{"compound": "Hf1 O2", "space_group": "Pca2₁", "system": "La at the Hf position (LaHf), with the pure elements as reservoirs", "method": "hybrid DFT (HSE06)", "remark": "a hybrid suits this metal reservoir poorly; not checked against measurements", "midgap formation energy [eV]": 1.82, "defect charge state q (E_F at midgap) [e]": -1, "ΔE_f(q = +1) with the Fermi energy at the VBM [eV]": 3.68, "ΔE_f(q = 0) with the Fermi energy at the VBM [eV]": 4.11, "ΔE_f(q = -1) with the Fermi energy at the VBM [eV]": 4.86}
{"compound": "4H-SiC", "system": "Cd at the Si position (CdSi), on the 2b site with 4 C neighbours at a mean 1.89 Å, with the pure elements as reservoirs", "method": "rev-vdW-DF2 with HSE06 band edges", "remark": "not converged with the cell's size; not checked against measurements", "midgap formation energy [eV]": 5.67, "defect charge state q (E_F at midgap) [e]": -1}
{"compound": "beta-Si₃N₄", "space_group": "P6₃/m", "system": "Zn at the Si position (ZnSi), with the pure elements as reservoirs", "method": "r²SCAN with HSE06 band edges", "remark": "not checked against measurements", "midgap formation energy [eV]": 3.27, "defect charge state q (E_F at midgap) [e]": -2}
{"compound": "bixbyite In₂O₃", "system": "Ba at the In position (BaIn), on the 8a site with 6 O neighbours at a mean 2.18 Å, with the pure elements as reservoirs", "method": "rev-vdW-DF2 with HSE06 band edges", "remark": "not converged with the cell's size; not checked against measurements", "midgap formation energy [eV]": 0.96, "defect charge state q (E_F at midgap) [e]": -1}
{"compound": "zinc-blende AlAs", "space_group": "F-43m", "system": "Ti at the Al position (TiAl), with the pure elements as reservoirs", "method": "r²SCAN with HSE06 band edges", "remark": "not checked against measurements", "midgap formation energy [eV]": 0.81, "defect charge state q (E_F at midgap) [e]": 0.00}
{"compound": "Hf1 O4 Zr1", "space_group": "P-1", "system": "P at the Hf position (PHf), an ordered alloy, with the pure elements as reservoirs", "method": "rev-vdW-DF2 with HSE06 band edges", "remark": "not checked against measurements", "midgap formation energy [eV]": 6.65, "defect charge state q (E_F at midgap) [e]": 1}
{"compound": "zinc-blende CdTe", "space_group": "F-43m", "system": "Sn on Te's site, with the pure elements as reservoirs", "method": "hybrid DFT (HSE06)", "remark": "not checked against measurements", "midgap formation energy [eV]": 3.21, "defect charge state q (E_F at midgap) [e]": 0.00, "ΔE_f(q = +4) with the Fermi energy at the VBM [eV]": 1.87, "ΔE_f(q = +2) with the Fermi energy at the VBM [eV]": 2.09, "ΔE_f(q = 0) with the Fermi energy at the VBM [eV]": 3.21, "ΔE_f(q = -1) with the Fermi energy at the VBM [eV]": 4.15}
{"compound": "tetragonal PbTiO3", "space_group": "P4mm", "system": "interstitial Si, with the pure elements as reservoirs", "method": "r²SCAN with HSE06 band edges", "remark": "a lower state may be missing; an unsure finite-size correction; not checked against measurements", "midgap formation energy [eV]": -1.00, "defect charge state q (E_F at midgap) [e]": 4}